Simulation summary

intermetallic ScAl (Pm-3m), Re substitutional on Al (ReAl) | RPBE on r2SCAN geometries (remark: not checked against measurements) | solution energy of Re relative to bulk Re and bulk Al: -0.09 eV
ruthenium monosilicide (RuSi) (Pm-3m), Ga substitutional on Ru (GaRu) | r²SCAN (remark: not checked against measurements; may not be converged with the cell's size) | solution energy of Ga relative to bulk Ga and bulk Ru: 4.21 eV
Ti2CN (I41/amd), Ge on C's site, an ordered alloy | r²SCAN (remark: not checked against measurements) | heat of solution of germanium (references: bulk Ge, diamond-phase carbon): 4.99 eV
Nb4N3 (I4/mmm), Si on Nb's site, the lowest of the inequivalent sites | optB86b-vdW on r2SCAN geometries (remark: not checked against measurements) | solution energy of Si relative to bulk Si and bulk Nb: 2.98 eV
TiC (Fm-3m), interstitial He, most stable site, He taken from He gas | RPBE on rescaled r2SCAN geometries (remark: not checked against measurements) | solution energy without ZPE correction: 4.57 eV | dissolution energy with r2SCAN zero-point correction: 4.65 eV
ditantalum nitride (Ta2N) (P-31m), Cd substitutional on Ta (CdTa) | RPBE on r2SCAN geometries (remark: not checked against measurements) | solution energy of Cd relative to bulk Cd and bulk Ta: 3.26 eV
amorphous LaAlO3, one H2 molecule, at one cell's lowest site, centred 2.34 Å from the nearest atom of the undisturbed glass, closest contact H to O 2.10 Å | r2SCAN on r2SCAN+rVV10 geometries (remark: not checked against measurements; a learned potential made the glass) | solution energy E_sol (gas-phase reference, negative = bound): 0.11 eV
TaB2 (P6/mmm), Cl trapped at a vacancy of B, Cl next to 1 B, including the vacancy's formation, Cl taken from Cl2 gas, removed B referred to the pure element | RPBE on rescaled r2SCAN geometries (remark: not checked against measurements; the real crystal is probably full of vacancies, unlike this ideal one) | solution energy without ZPE correction: 8.21 eV | dissolution energy with r2SCAN zero-point correction: 8.24 eV
amorphous SiBCN (hydrogen content 8 at.%, cell composition Si28B24N54C8H10), one NO molecule, min.-energy site, 1 cell, d(center–nearest atom) = 3.01 Å in pristine glass, min. contact d(N···H) = 2.44 Å | PBE0-D3(BJ) on r2SCAN+rVV10 geometries (remark: not checked against measurements; the glass is a bond-switching model; the search can miss sites where the gas takes an electron or reacts; for the intact gas, which may also react with the glass) | solution energy E_sol (gas-phase reference, negative = bound): -0.40 eV
zirconium disilicide (ZrSi2) (Cmcm), Ir substitutional on Zr (IrZr), chemical-potential range limited by precipitation of the pure elements or by vacancies forming spontaneously, without other compounds as competing phases | PBEsol on r2SCAN geometries (remark: not checked against measurements) | solution energy of Ir under Zr-rich conditions, relative to bulk Ir: 2.68 eV | solution energy of Ir under Si-rich conditions, relative to bulk Ir: 0.40 eV
intermetallic RuTi (Pm-3m), Rh substitutional on Ru (RhRu), chemical-potential range limited by precipitation of the pure elements or by vacancies forming spontaneously, without other compounds as competing phases | optB86b-vdW on r2SCAN geometries (remark: not checked against measurements) | solution energy of Rh under Ru-rich conditions, relative to bulk Rh: -0.06 eV | solution energy of Rh under Ti-rich conditions, relative to bulk Rh: -1.59 eV
ruthenium aluminide (RuAl) (Pm-3m), Ca substitutional on Ru (CaRu), chemical-potential range limited by precipitation of the pure elements or by vacancies forming spontaneously, without other compounds as competing phases | r²SCAN (remark: not checked against measurements) | solution energy of Ca under Ru-rich conditions, relative to bulk Ca: 2.41 eV | solution energy of Ca under Al-rich conditions, relative to bulk Ca: 0.99 eV
interstitially incorporated Co in amorphous GeS2, q = +3, midgap Fermi level, mean over the most stable site in each supercell | HSE06 on r2SCAN geometries (remark: not checked against measurements; a learned potential made the glass; the guest binds to a flaw of the glass in some cells; charge or spin leaves the guest in some cells; an electronic state is unsure) | E_sol vs. isolated Co atom: -0.72 eV
RhAl (Pm-3m), V on Rh's site, rich limits set by the pure elements or spontaneous vacancies, ignoring other compounds | PBEsol on r2SCAN geometries (remark: not checked against measurements) | solution energy of V under Rh-rich conditions, relative to bulk V: 2.23 eV | solution energy of V under Al-rich conditions, relative to bulk V: 0.29 eV
IrSi (Pnma), interstitial Br, most stable site, Br taken from Br2 gas | RPBE on rescaled r2SCAN geometries (remark: not checked against measurements; the lowest interstitial has a host atom off its site, which may take a high barrier to reach; the small cell strains the interstitial, raising its energy) | solution energy without ZPE correction: 5.76 eV | dissolution energy with r2SCAN zero-point correction: 5.78 eV
Ta4N5 (tantalum nitride) (I4/m), Mg in an interstitial position (Mg_i) | RPBE on r2SCAN geometries (remark: not checked against measurements) | Mg defect formation energy (reference: elemental bulk Mg): 0.03 eV
interstitially incorporated Be in amorphous Ti35Al15N50, atom relaxed after insertion at the largest voids, unweighted mean over sites | PBEsol on r2SCAN geometries (remark: not checked against measurements; a learned potential made the glass; the glass settled further at some sites) | formation energy in the Be-rich limit (bulk Be reference): -0.24 eV
niobium trialuminide (NbAl3) (I4/mmm), Zn substitutional on Al (ZnAl), lowest-energy inequivalent site, rich limits bounded by the elemental phases or spontaneous vacancy formation, competing compounds not considered | r²SCAN (remark: not checked against measurements) | solution energy of Zn under Nb-rich conditions, relative to bulk Zn: -0.22 eV | solution energy of Zn under Al-rich conditions, relative to bulk Zn: 0.42 eV
Ta5N6 (tantalum nitride) (P63/mcm), Hf substitutional on Ta (HfTa), energetically preferred site among the inequivalent ones | RPBE on r2SCAN geometries (remark: not checked against measurements) | solution energy of Hf relative to bulk Hf and bulk Ta: -1.74 eV
intermetallic Ni2Al3 (P-3m1), sulfur trapped by the nickel vacancy, S coordinated by 7 Al, vacancy formation energy included, S from H2S releasing H2, removed Ni referenced to elemental Ni | r²SCAN (remark: not checked against measurements) | solution energy without ZPE correction: 2.29 eV | E_sol (with ZPE): 2.20 eV
tantalum mononitride (TaN) (P-6m2), Mg substitutional on Ta (MgTa) | RPBE on r2SCAN geometries (remark: not checked against measurements) | solution energy of Mg relative to bulk Mg and bulk Ta: 2.22 eV
HfN (Fm-3m), Ir on Hf's site | RPBE on r2SCAN geometries (remark: not checked against measurements) | solution energy of Ir relative to bulk Ir and bulk Hf: 4.47 eV
WC (P-6m2), interstitial Au | optB86b-vdW on r2SCAN geometries (remark: not checked against measurements; it pushes an atom of C off its site) | Au defect formation energy (reference: elemental bulk Au): 13.25 eV
tungsten semicarbide (W2C) (P-31m), Re substitutional on W (ReW) | PBEsol on r2SCAN geometries (remark: not checked against measurements) | solution energy of Re relative to bulk Re and bulk W: 0.53 eV